First-principles data

interstitial C atom close to the interface between Al<sub>2</sub>O<sub>3</sub> and 4H-SiC(0001), 3.1 Å into the amorphous Al2O3 from interface 1, the Si face, (0001), of 4H-SiC against Al2O3, bonded to 1 Al + 2 O at charge +2, bonded to 4 Al at charge -4 by HISS (remark: one site in one model; includes a wider rearrangement of the stack; the defect moves or rebonds away from this site; its depth differs with its charge; the same calculation in HSE06 missed its lab check) -> defect effective U parameter centered on charge state -2 -0.90 eV
N on O's site near the interface of Al2O3 on GaN(0001), 0.8 Å into the amorphous Al2O3 from interface 1, the Ga face, (0001), of GaN against Al2O3, at a site bonded to 2 Al + 1 Ga by HSE (remark: one site in one model; this method missed its lab check) -> defect effective U parameter centered on charge state 0 0.29 eV
interstitial oxygen near the interface between amorphous HfO<sub>2</sub> and the underlying amorphous In<sub>2</sub>O<sub>3</sub>, 0.3 Å into the amorphous HfO2 from interface 2, bonded to 1 Hf + 2 O at charge +2, bonded to 3 Hf at charge -2 by HISS (remark: one site in one model; the same calculation in HSE06 missed its lab check) -> defect effective U parameter centered on charge state +1 -0.80 eV
V_O near the SiO<sub>2</sub>/Si(001) interface, model 3, 4.2 Å into the amorphous SiO2 from interface 1, at a site bonded to 2 Si by HSE (remark: one site in one model; this method missed its lab check) -> defect effective U parameter centered on charge state +1 -2.15 eV
N_O defect in a-In-Zn-O (In/Zn = 5/1), at an O site originally bonded to In at 2.04 Å, In at 2.07 Å, In at 2.11 Å by r²SCAN (remark: a learned potential made the glass; not checked against measurements, and a related check on crystals missed; a single hole may be bound too weakly; one site in one model; includes a lasting rearrangement of the glass) -> effective U of the defect 0.16 eV
interstitial nitrogen near the interface between amorphous Al<sub>2</sub>O<sub>3</sub> and the underlying amorphous InGaZnO<sub>4</sub>, 1.1 Å into the amorphous InGaZnO4 from interface 1, bonded to 1 Ga + 2 O at charge +3, bonded to 1 Al + 1 Ga + 1 O + 1 Zn at charge -1 by HSE (remark: one site in one model; a lower electronic state wasn't relaxed; not converged with the cell's size; this method missed its lab check) -> defect effective U parameter centered on charge state +2 -0.39 eV
interstitial gallium near the interface between amorphous HfO<sub>2</sub> and the underlying amorphous InGaZn<sub>4</sub>O<sub>7</sub>, 0.1 Å into the amorphous HfO2 from interface 2, bonded to 5 O at charge +3, bonded to 5 O at charge +1 by HSE (remark: one site in one model; this method missed its lab check) -> defect effective U parameter centered on charge state +2 -2.01 eV
interstitial C atom close to the interface between SiO<sub>2</sub> and 4H-SiC(1-100), 1.1 Å into the amorphous SiO2 from interface 1, bonded to 1 C + 1 O at charge +2, bonded to 1 O + 2 Si at charge -2 by HISS (remark: one site in one model; includes a wider rearrangement of the stack; its rebonding leaves an atom further out short of a bond; the defect moves or rebonds away from this site; its depth differs with its charge; the same calculation in HSE06 missed its lab check) -> defect effective U parameter centered on charge state +1 0.77 eV, defect effective U parameter centered on charge state 0 0.81 eV
interstitial oxygen near the interface between amorphous HfO<sub>2</sub> and the underlying amorphous In<sub>3</sub>GaZn<sub>2</sub>O<sub>8</sub>, 4.3 Å into the amorphous In3GaZn2O8 from interface 2, bonded to 2 In + 2 Zn at charge +2, bonded to 3 In + 1 Zn at charge -2 by HISS (remark: one site in one model; the defect moves or rebonds away from this site; its depth differs with its charge; the same calculation in HSE06 missed its lab check) -> defect effective U parameter centered on charge state +1 0.84 eV
interstitial oxygen near the interface between amorphous HfO<sub>2</sub> and the underlying amorphous InGaZnO<sub>4</sub>, 6.9 Å into the amorphous InGaZnO4 from interface 2, bonded to 1 In + 1 O + 1 Zn at charge 0, bonded to 1 Ga + 3 Zn at charge -2 by HSE (remark: one site in one model; includes a wider rearrangement of the stack; the defect moves or rebonds away from this site; not converged with the cell's size; its depth differs with its charge; this method missed its lab check) -> defect effective U parameter centered on charge state -1 -1.46 eV
interstitial O in amorphous InGaZnO4 (cooled at 270 K/ps), at a site where it rests at charge 0 as a peroxide ion, with O bonded to Zn at 1.94 Å, Zn at 1.98 Å, and O bonded to Zn at 1.93 Å, In at 2.15 Å by HISS (remark: a learned potential made the glass; not checked against measurements, and a related check on crystals missed; a single hole may be bound too weakly; one site in one model; includes a lasting rearrangement of the glass) -> effective U of the defect -0.20 eV
an O vacancy near the interface of monoclinic ZrO2(001) on amorphous SiO2, 1.9 Å into the amorphous SiO2 from interface 2, at a site bonded to 2 Si by TASK (remark: one site in one model; not converged with the cell's size; the same calculation in HSE06 missed its lab check) -> defect effective U parameter centered on charge state +1 -2.48 eV
V_Ga close to the coherent Al<sub>0.5</sub>Ga<sub>0.5</sub>N/GaN(0001) heterointerface, Al<sub>0.5</sub>Ga<sub>0.5</sub>N strained to GaN, 1.0 Å into the GaN from interface 1, the Ga face, (0001), of GaN against Al0.5Ga0.5N, at a site bonded to 4 N by r²SCAN (remark: one site in one model; a broken-symmetry spin state; the same calculation in HSE06 missed its lab check) -> defect effective U parameter centered on charge state 0 0.90 eV
interstitial H near the interface of HfO2 on Ga-terminated GaAs(001), 0.1 Å into the GaAs from interface 2, the lower cation-terminated (001) face of GaAs against HfO2, bonded to 1 O at charge +1, bonded to 1 Ga + 1 Hf at charge -1 by HISS (remark: one site in one model; the H stays a proton, with its electrons on the stack's own atoms; the same calculation in HSE06 missed its lab check) -> defect effective U parameter centered on charge state 0 -0.41 eV
near-interface As vacancy at Al<sub>2</sub>O<sub>3</sub> on cation-terminated In<sub>0.5</sub>Ga<sub>0.5</sub>As(001), 7.9 Å into the In0.5Ga0.5As from interface 1, the upper cation-terminated (001) face of In0.5Ga0.5As against Al2O3, at a site bonded to 2 Ga + 2 In by TASK (remark: one site in one model; the defect moves or rebonds away from this site; not converged with the cell's size; the same calculation in HSE06 missed its lab check) -> defect effective U parameter centered on charge state -2 -0.16 eV
In_As in the vicinity of the HfO<sub>2</sub>/InAs(001) (In-terminated) interface, 8.2 Å into the InAs from interface 1, the upper cation-terminated (001) face of InAs against HfO2, at a site bonded to 4 In by HSE (remark: one site in one model; this method missed its lab check) -> defect effective U parameter centered on charge state 0 0.35 eV, defect effective U parameter centered on charge state -1 0.30 eV
an interstitial O2 molecule in amorphous In-Ga oxide (In:Ga = 1:5), at a site beside a void where it rests at charge 0 as a triplet O2 molecule, with O bonded to no metal, and O bonded to no metal by DD-PBE0 (remark: a learned potential made the glass; not checked against measurements, and a related check on crystals missed; one site in one model) -> effective U of the defect -0.41 eV
a Ge vacancy near the interface of SiO2 on Si0.75Ge0.25(110) strained to Si, 2.9 Å into the Si0.75Ge0.25 from interface 1, at a site bonded to 1 Ge + 3 Si by HSE (remark: one site in one model; a nearby site is lower; a lower state of another sort isn't counted; not converged with the cell's size; this method missed its lab check) -> defect effective U parameter centered on charge state 0 0.73 eV
O-vacancy defect close to the Al<sub>2</sub>O<sub>3</sub>-on-GaAs(001) interface (GaAs termination: Ga), 0.1 Å into the amorphous Al2O3 from interface 2, the lower cation-terminated (001) face of GaAs against Al2O3, at a site bonded to 1 Al + 2 Ga by HSE (remark: one site in one model; this method missed its lab check) -> defect effective U parameter centered on charge state 0 1.79 eV, defect effective U parameter centered on charge state -1 0.07 eV
interstitial O near the interface of amorphous HfO2 on amorphous InGa3Zn2O8, 2.5 Å into the amorphous HfO2 from interface 1, bonded to 2 Hf + 1 O at charge +2, bonded to 3 Hf + 1 Zn at charge -2 by HSE (remark: one site in one model; the defect moves or rebonds away from this site; this method missed its lab check) -> defect effective U parameter centered on charge state 0 1.73 eV
W on Si's site near the interface of Si4O5N2 on Si(001), 1.4 Å into the amorphous Si4O5N2 from interface 2, at a site bonded to 1 N + 3 O by HSE (remark: one site in one model; includes a wider rearrangement of the stack; its rebonding leaves an atom further out short of a bond; this method missed its lab check) -> defect effective U parameter centered on charge state 0 0.05 eV, defect effective U parameter centered on charge state -1 0.84 eV
interstitial H near the interfaces of Hf<sub>0.5</sub>Zr<sub>0.5</sub>O<sub>2</sub> on an interfacial SiO<sub>2</sub> layer on Si(001), 0.7 Å into the amorphous SiO2 from interface 2, the first interface of SiO2 with Hf0.5Zr0.5O2, bonded to 1 O at charge +1, bonded to 1 Hf at charge -1 by r²SCAN (remark: one site in one model; the H stays a proton, with its electrons on the stack's own atoms; its depth differs with its charge; the same calculation in HSE06 missed its lab check) -> defect effective U parameter centered on charge state 0 -3.91 eV
N vacancy near the interface of Si<sub>3</sub>N<sub>4</sub> deposited on the polar faces of GaN, 1.4 Å into the GaN from interface 1, the Ga face, (0001), of GaN against Si3N4, at a site bonded to 4 Ga by HISS (remark: one site in one model; a lower state of another sort isn't counted; the same calculation in HSE06 missed its lab check) -> defect effective U parameter centered on charge state 0 0.18 eV
N vacancy near the interface of Si<sub>3</sub>N<sub>4</sub> deposited on the polar faces of Al<sub>0.25</sub>Ga<sub>0.75</sub>N, 3.9 Å into the Al0.25Ga0.75N from interface 1, the metal face, (0001), of Al0.25Ga0.75N against Si3N4, at a site bonded to 4 Ga by TASK (remark: one site in one model; the same calculation in HSE06 missed its lab check) -> defect effective U parameter centered on charge state +2 -0.18 eV, defect effective U parameter centered on charge state +1 2.56 eV, defect effective U parameter centered on charge state 0 0.29 eV